PBEsol on HSE06 geometries gives Zn on Si's site next to interstitial F in diamond cubic Si (space group Fd-3m) (charge 0, spin 1/2, about Cs symmetry, nucleus: Si with 3 Si at 2.32 to 2.34 Å and 1 Zn at 2.51 Å, with the most spin) (remark: the isotropic part lacks core polarization) an isotropic ²⁹Si hyperfine parameter A_iso of -54.7 MHz and a silicon-29 dipolar hyperfine coupling constant (A∥ − A_iso)/2 of -26.6 MHz.